Computed values

r2SCAN+SOC predicts that a Mg atom occupying a Pd lattice site (MgPd) (site 1 of 2) in TiAl3-type TaPd3 (1 in 27) has a DOS within ~0.4 eV of EF of 0.385 states/eV per atom.

DFT (PBEsol) gives TiMo5PtAl in Pmm2 a formation enthalpy of -0.25 eV per atom.